Simulation summary

We ran SCAN on Ir4ZnGa3 in P4/mmm and found that its average DOS within approximately ±0.2 eV of the Fermi level is 0.134 states/eV per atom.

When CoRu2 in Cmcm is calculated with HSE03, the average DOS within approximately ±0.2 eV of the Fermi level is 0.836 states/eV per atom.

When Ta2WS4Se2 in P-6m2, #187 ((0001) biaxial strain, ε = -1.5%) is calculated with r²SCAN+D3(BJ), the average DOS within approximately ±0.2 eV of the Fermi level is 0.543 states/eV per atom, the elastic strain energy is 7.790 meV/atom and the average of the two in-plane principal stresses (tension taken as positive) is -4.032 GPa.

When V3TaHf2C4 in P-3m1, #164 is calculated with DFT-HSE06, the average DOS within approximately ±0.2 eV of the Fermi level is 0.286 states/eV per atom, the spin polarisation in the vicinity of the Fermi level is 18.71 % and the largest single-site spin moment (m_max) is 1.312 Bohr magnetons.

When Zr6C in P-31m is calculated with DFT-r2SCAN, the average DOS within approximately ±0.2 eV of the Fermi level is 0.768 states/eV per atom.

When TaPd2In in P4/mmm (on the lattice of ZrPd2In) is calculated with AM05, the average DOS within approximately ±0.2 eV of the Fermi level is 0.810 states/eV per atom and the average Fermi velocity is 2.940 10⁵ m/s.

We ran DFT-HSE06 on AgPdHf in I4mm, #107 and found that its average DOS within approximately ±0.2 eV of the Fermi level is 0.257 states/eV per atom and its average Fermi velocity is 7.283 10⁵ m/s.

When Pd3ZrSr2Sb4 in P-4m2, #115 is calculated with optPBE-vdW, the average DOS within approximately ±0.2 eV of the Fermi level is 0.420 states/eV per atom.

When CuLa2Ba in R-3m, #166 is calculated with vdW-DF-cx, the average DOS within approximately ±0.2 eV of the Fermi level is 1.422 states/eV per atom and the average Fermi velocity is 2.210 10⁵ m/s.

We ran DFT-r2SCAN on CrMgBr6 in R-3, #148 and found that its average DOS within approximately ±0.2 eV of the Fermi level is 0.545 states/eV per atom, its spin polarisation in the vicinity of the Fermi level is 84.56 % and its largest single-site spin moment (m_max) is 2.637 Bohr magnetons.

When PtMo in Pmma, #51 (+1% strain applied along the [100] axis) is calculated with WC, the average DOS within approximately ±0.2 eV of the Fermi level is 0.748 states/eV per atom and the average Fermi velocity is 3.702 10⁵ m/s.

When In4Ag in R-3m, #166 is calculated with optB88-vdW, the average DOS within approximately ±0.2 eV of the Fermi level is 0.460 states/eV per atom.

When Ga3AgZr2 in R-3m, #166 is calculated with DFT-r2SCAN, the average DOS within approximately ±0.2 eV of the Fermi level is 0.512 states/eV per atom.

When Al4CuNiRh2 in Amm2, #38 is calculated with DFT (LDA), the average DOS within approximately ±0.2 eV of the Fermi level is 0.383 states/eV per atom.

When CrPt5 in P4/mmm is calculated with DFT-PBEsol, the average DOS within approximately ±0.2 eV of the Fermi level is 1.245 states/eV per atom, the spin polarisation in the vicinity of the Fermi level is 4.54 % and the largest single-site spin moment (m_max) is 0.417 Bohr magnetons.

When IrTi in P4/mmm, #123 (strained +1.8% in shear between [001] and [100]) is calculated with N12, the average DOS within approximately ±0.2 eV of the Fermi level is 1.024 states/eV per atom, the average Fermi velocity is 4.133 10⁵ m/s, the elastic strain energy is 1.026 meV/atom and the τ_shear is 1.266 GPa.

We ran rev-vdW-DF2 on GaY in Cmcm, #63 (+2% strain applied along the [100] axis) and found that its average DOS within approximately ±0.2 eV of the Fermi level is 0.827 states/eV per atom and its average Fermi velocity is 2.936 10⁵ m/s.

When Pd6CoAl2 in Fmmm (+2% biaxial strain in the (001) plane, other dimensions held) is calculated with DFT-PBEsol, the average DOS within approximately ±0.2 eV of the Fermi level is 0.831 states/eV per atom, the spin polarisation in the vicinity of the Fermi level is -59.85 %, the largest single-site spin moment (m_max) is 1.799 Bohr magnetons and the average of the two in-plane principal stresses (tension taken as positive) is 7.055 GPa.

We ran TM on CuSmO3 in Pm-3m, #221 and found that its average DOS within approximately ±0.2 eV of the Fermi level is 1.478 states/eV per atom, its spin polarisation in the vicinity of the Fermi level is 85.47 % and its largest single-site spin moment (m_max) is 5.041 Bohr magnetons.

When CdPd7 in Fm-3m, #225 ((110) biaxial strain, ε = +1.2%) is calculated with DFT (LDA), the average DOS within approximately ±0.2 eV of the Fermi level is 1.497 states/eV per atom.

When In5AgLa in P4/mmm, #123 is calculated with r²SCAN+SOC, the average DOS within approximately ±0.2 eV of the Fermi level is 0.410 states/eV per atom.

When Ni6TiAs in P4/mmm, #123 is calculated with LAK, the average DOS within approximately ±0.2 eV of the Fermi level is 0.564 states/eV per atom.

We ran optB88-vdW on Al5Cu2Ni2Ru in P4mm, #99 and found that its average DOS within approximately ±0.2 eV of the Fermi level is 0.272 states/eV per atom.

We ran LDA+SOC on Ga4Ta2Sc in I4/mmm, #139 ((001) biaxial strain, ε_∥ = +1.5%, ε_⊥ = 0) and found that its average DOS within approximately ±0.2 eV of the Fermi level is 0.404 states/eV per atom, its elastic strain energy is 7.972 meV/atom and its average of the two in-plane principal stresses (tension taken as positive) is 4.950 GPa.